Computed values

PET-OMat-S (machine-learned potential) gives NaRhS$_{2}$ (sodium rhodium sulfide) (R$\bar{3}$m) a frequency of the lowest Γ-point optical mode (negative values denote imaginary frequencies) of 119.7 cm^-1. DFT-PBEsol gives AuBe5-type Ni$_{5}$U ((001) plane strained biaxially by +3%, remaining dimensions unchanged) a frequency of the lowest Γ-point optical mode (negative values denote imaginary frequencies) of 84.90 cm^-1. MACE-MPA-0 (machine-learned potential) predicts that RuCu$_{4}$Al$_{5}$ intermetallic (C2/m) has a frequency of the lowest Γ-point optical mode (negative values denote imaginary frequencies) of 81.64 cm^-1. PET-MAD-S 1.6 (machine-learned potential) predicts that Cu2Au3Sb (Cmmm) has a frequency of the lowest Γ-point optical mode (negative values denote imaginary frequencies) of -29.73 cm^-1. PET-MAD-S 1.6+D3(BJ) (machine-learned potential) predicts that ordered Mg$_{0.5}$Zn$_{0.5}$Se (P$\bar{6}$m2) (uniaxial strain ∥ [0001]: +3%) has a frequency of the lowest Γ-point optical mode (negative values denote imaginary frequencies) of -123.8 cm^-1. rVV10 gives C2H8Cl2N4Te2Zn (P-1) a frequency of the lowest Γ-point optical mode (negative values denote imaginary frequencies) of 30.60 cm^-1. PET-OMat-S (machine-learned potential) gives WNi2Si3 (R3m) a frequency of the lowest Γ-point optical mode (negative values denote imaginary frequencies) of 100.3 cm^-1. DFT (LDA) gives CS$_{14}$ (R$\bar{3}$m) (P = 0.5 GPa) a frequency of the lowest Γ-point optical mode (negative values denote imaginary frequencies) of 48.56 cm^-1. PET-OMat-S (machine-learned potential) predicts that HgInPTe (R3m) has a frequency of the lowest Γ-point optical mode (negative values denote imaginary frequencies) of 30.89 cm^-1. EAM (force field) gives Zr$_{2}$Pd$_{7}$ intermetallic (C2/m) a frequency of the lowest Γ-point optical mode (negative values denote imaginary frequencies) of 52.02 cm^-1. PET-OMat-S+D3(BJ) (machine-learned potential) predicts that Mg$_{2}$PbSeTe$_{4}$Zn$_{2}$ (Cm) has a frequency of the lowest Γ-point optical mode (negative values denote imaginary frequencies) of 18.59 cm^-1. rVV10 predicts that oxammite (C$_{2}$H$_{10}$N$_{2}$O$_{5}$) has a frequency of the lowest Γ-point optical mode (negative values denote imaginary frequencies) of 70.89 cm^-1. SevenNet-0 (machine-learned potential) gives Hf$_{2}$NbWC$_{4}$ (hafnium niobium tungsten carbide) (C2/m) a frequency of the lowest Γ-point optical mode (negative values denote imaginary frequencies) of 72.64 cm^-1. PET-OMat-S (machine-learned potential) gives Al$_{2}$Co$_{2}$IrRhTi$_{2}$ (P$\bar{4}$m2) a frequency of the lowest Γ-point optical mode (negative values denote imaginary frequencies) of 128.3 cm^-1. PET-OMat-S (machine-learned potential) predicts that Ni$_{2}$In intermetallic (Fd$\bar{3}$m) has a frequency of the lowest Γ-point optical mode (negative values denote imaginary frequencies) of 70.45 cm^-1. PET-MAD-S 1.6 (machine-learned potential) gives Cd$_{2}$HgSeTe$_{2}$ (Imm2) a frequency of the lowest Γ-point optical mode (negative values denote imaginary frequencies) of 33.72 cm^-1. hybrid DFT (HSE06) predicts that La$_{2}$Rh$_{4}$PtBi$_{3}$ intermetallic (P$\bar{4}$m2) has a frequency of the lowest Γ-point optical mode (negative values denote imaginary frequencies) of 36.56 cm^-1. DFT-PBEsol predicts that CuLaOSe (P4/nmm) has a frequency of the lowest Γ-point optical mode (negative values denote imaginary frequencies) of 50.64 cm^-1, a one-third of the trace of the high-frequency dielectric tensor of 8.325 and a directionally averaged long-wavelength refractive index of 2.885. MACE-MPA-0 (machine-learned potential) predicts that Co$_{2}$AlGa$_{2}$ intermetallic (P$\bar{3}$m1) has a frequency of the lowest Γ-point optical mode (negative values denote imaginary frequencies) of 130.1 cm^-1. PET-OMat-S (machine-learned potential) predicts that Mg$_{2}$BeCd$_{3}$S$_{6}$ (magnesium beryllium cadmium sulfide) (P3m1) has a frequency of the lowest Γ-point optical mode (negative values denote imaginary frequencies) of 29.30 cm^-1. DFT-PBEsol gives La$_{2}$NiSn intermetallic (Pnma) a frequency of the lowest Γ-point optical mode (negative values denote imaginary frequencies) of 47.65 cm^-1. MACE-MPA-0 (machine-learned potential) predicts that ordered In$_{0.8}$Ga$_{0.2}$P (R$\bar{3}$m) has a frequency of the lowest Γ-point optical mode (negative values denote imaginary frequencies) of 51.23 cm^-1. SOGGA11 gives Hg3MgS4 (Amm2) a frequency of the lowest Γ-point optical mode (negative values denote imaginary frequencies) of 28.46 cm^-1. DFT-PBEsol gives Pb$_{2}$SnTiO$_{6}$ (lead tin titanium oxide) (P4mm) a frequency of the lowest Γ-point optical mode (negative values denote imaginary frequencies) of 28.04 cm^-1.